When Sc/W co-substituted Hf0.5Zr0.5O2 (monoclinic, P21/c) with cation fractions of 12.5% and 6.25%, respectively (cell and ions relaxed to zero stress, single Hf13Zr13Sc4W2O64 SQS cell) is calculated with r2SCAN+rVV10, the angle between the a and c axes of the monoclinic cell (β) is 99.1 ° and the V/N_cation is 34.21 Å3.
We ran r2SCAN+rVV10 on holmium-doped Hf0.5Zr0.5O2, monoclinic P21/c polymorph, 18.8% cation-site substitution, 4.69% of O sites vacant as compensation (cell and ions relaxed to zero stress, single Hf13Zr13Ho6O61 SQS cell) and found that its angle between the a and c axes of the monoclinic cell (β) is 98.5 ° and its V/N_cation is 35.62 Å3.